Simulation summary

Task: estimate the r2SCAN meta-GGA result for MgNiCu2 in I4/mmm.
Answer: calculated Eg 0.0 eV